First-principles data

1. AsBaPt2 (I-42d): PBEsol density of states N(E) averaged over approximately EF ± 0.2 eV 0.326 states/eV per atom
2. F2Hg3S2 (I2_13), oxygen at the fluorine position, doped with 12.5% oxygen: HSE06 (remark: doubtful: the run may have ended in a false, metastable or unconverged electronic or spin state) calculated width of the largest electronic gap close to EF 1.615 eV, calculated energy gap between occupied and unoccupied states 0.000 eV
3. AlFe2Zn (P4/mmm), neutral zinc vacancy defect, 32 atoms/cell: PBEsol (remark: doubtful) net μ_spin per cell 32.85 μB
4. Sb5ScY4, (100) film, around 14 Å thick, {310} surface in the parent cubic setting, substitutional Lu on the outermost Y sites: N12 density of states N(E) averaged over approximately EF ± 0.2 eV 0.211 states/eV per atom
5. Hf2TiGe2 (P4/mbm), (100) surface, 10.3 Å film: PBEsol density of states N(E) averaged over approximately EF ± 0.2 eV 1.064 states/eV per atom
6. (11-20) Cl6IrNaRb2 surface (P-3m1), 14.0 Å slab: HSE06 E_surf 0.14 J m⁻²
7. Cl6InNiRb (P312), neutral rubidium self-interstitial, 27 atoms/cell: r2SCAN net μ_spin per cell 5 μB, maximum site-projected spin moment 1.434 μB
8. (10-10) BiInSe2 surface (R-3m), 6.1 Å slab: HISS+SOC ionization energy 5.00 eV
9. Hf2ZrN (Pnna): PET-MAD-S 1.6 (machine-learned potential) lowest ω_opt(Γ) (< 0 if imaginary) 61.55 cm^-1
10. NiAs-type BaO (P63/mmc), Lu substituting for Ba, 4.17% Lu: r2SCAN (remark: doubtful) net μ_spin per cell 0.000 μB, maximum site-projected spin moment 0.000 μB
11. Y3Zn2Ga (P-3m1), (11-20) surface, 10.0 Å film: PET-MAD-S 1.6 (machine-learned potential) E_surf 1.16 J m⁻²
12. N7Ti3Zr4 (P-1): MS1 density of states N(E) averaged over approximately EF ± 0.4 eV 0.370 states/eV per atom